Calculated properties

According to r2SCAN, PbSn₃Ge₈ (space group Cm) has a volume per atom of 27.1 A^3/atom.

According to GFN1-xTB (tight binding), SnGe (space group F-43m) has a volume per atom of 28.3 A^3/atom.

According to r2SCAN, Bi₂Ba₅OS (space group P4/mmm) has a wavenumber of the lowest-lying optical phonon at the Brillouin zone centre (negative if imaginary) of -72.19 cm⁻¹.

At the r2SCAN+rVV10 level, ordered GeS₁.₅Se₀.₅ (space group Pm) (+1% biaxial strain in the (100) plane) shows a maximum distance from Ge to its first-shell neighbors of 2.532 Å and a perpendicular strain ε_⊥ along the (100) normal of -0.719 %.